Computed values

Task: estimate the r²SCAN result for a selenium atom occupying a phosphorus lattice site (next to 4 Nb and 2 Ta) in ordered Ta0.25Nb0.75As0.25P0.75 [C2, monoclinic] (doped with 8.33% selenium).
Answer: lattice constant a 4.769 Å, lattice constant b 11.54 Å, lattice constant c 4.768 Å, mean distance from the doped site to its 6 nearest neighbours 2.629 Å and change in volume per atom 0.649 %

Task: estimate the GGA-PBEsol result for Fe5Co4Ni [P4/m, tetragonal].
Answer: lattice constant a 6.231 Å, lattice constant c 2.822 Å, density 8.694 g/cm³, mean distance to the nearest neighbour 2.416 Å and mean distance from Fe to its 8 nearest neighbours 2.424 Å

Task: estimate the GGA-PBEsol result for ordered Sn0.2Ge0.8S0.6Te0.4 [R3m, rhombohedral].
Answer: lattice constant a 3.985 Å, lattice constant c 49.90 Å, density 5.521 g/cm³, mean distance to the nearest neighbour 2.709 Å and shortest distance between two atoms 2.600 Å

Q: What does GGA-PBEsol give for Co4ZnSi3 [R3, rhombohedral]?
A: The lattice constant a is 6.209 Å and the lattice constant c is 7.827 Å.

Q: What does GGA-PBEsol give for Mn substituting for W (12-fold site) in W [Pm-3n] (1 in 32)?
A: The lattice constant a is 5.016 Å, the mean distance from the doped site to its 12 nearest neighbours is 2.767 Å and the change in volume per atom is -1.003 %.

Task: estimate the r²SCAN result for a hafnium atom occupying a titanium lattice site (site 1 of 2) in Ti4AlSiC2 [P-6m2, hexagonal] (1 of 16 replaced).
Answer: lattice constant a 3.070 Å, lattice constant c 13.27 Å, mean distance from the doped site to its 3 nearest neighbours 2.223 Å and change in volume per atom 1.348 %

Q: What does r²SCAN give for Y6NiSn2 [P-62m]?
A: The lattice constant a is 8.508 Å and the lattice constant c is 3.923 Å.

Q: What does GGA-PBEsol give for a thin film exposing the (100) face of CoPt2Ni (~9 Å thick ({110} of the parent tetragonal lattice))?
A: The lattice constant a is 3.773 Å, the lattice constant b is 7.251 Å, the mean distance to the nearest neighbour is 2.567 Å and the height between the outermost atoms is 7.509 Å.

Q: What does r²SCAN give for Mn4Ir7Ge6 [Im-3m, cubic] (remark: not the ground state)?
A: The lattice constant a is 8.038 Å.

Task: estimate the r²SCAN result for TaAu5 [C2/m].
Answer: lattice constant a 12.31 Å, lattice constant b 2.868 Å, lattice constant c 6.207 Å, density 18.29 g/cm³, mean distance to the nearest neighbour 2.842 Å and β of the conventional cell 105.0 °

Task: estimate the r²SCAN result for a mercury atom occupying an indium lattice site (9-fold site) in Y3PtIn5 [P31m, trigonal] (1 of 15 replaced).
Answer: lattice constant a 7.475 Å, lattice constant c 4.453 Å, mean distance from the doped site to its 9 nearest neighbours 3.066 Å and change in volume per atom -0.407 %

Q: What does GGA-PBEsol give for a thin film exposing the (001) face of Cu3V2O8 (thickness: approx. 12 Å)?
A: The lattice constant a is 5.101 Å, the lattice constant b is 5.309 Å, the mean distance to the nearest neighbour is 1.755 Å and the height between the outermost atoms is 10.58 Å.

Q: What does GGA-PBEsol give for a tin atom occupying an iodine lattice site (site 3 of 4) in BaPdI4O12 [P1, triclinic] (doped with 12.5% tin)?
A: The lattice constant a is 5.692 Å, the lattice constant b is 7.396 Å, the lattice constant c is 7.739 Å, the mean distance from the doped site to its 3 nearest neighbours is 2.012 Å and the change in volume per atom is -2.595 %.

Task: estimate the r²SCAN result for Sn substituting for Mg in Mg2YPt9 [P4/mmm] (1 in 4).
Answer: lattice constant a 4.013 Å, lattice constant c 11.95 Å, mean distance from the doped site to its 12 nearest neighbours 2.825 Å and change in volume per atom 1.121 %

Task: estimate the r²SCAN result for a beryllium atom occupying a nickel lattice site (14-fold site) in Ti3Ni4 [R-3, rhombohedral] (1 of 16 replaced).
Answer: lattice constant a 11.18 Å, lattice constant c 4.994 Å, mean distance from the doped site to its 14 nearest neighbours 2.704 Å and change in volume per atom 0.161 %

Task: estimate the r²SCAN result for Sb substituting for As (next to 3 Hf and 3 Y) in Y5Hf3As8 [R-3m] (1 in 16).
Answer: lattice constant a 8.002 Å, lattice constant c 19.70 Å, mean distance from the doped site to its 6 nearest neighbours 2.943 Å and change in volume per atom 1.364 %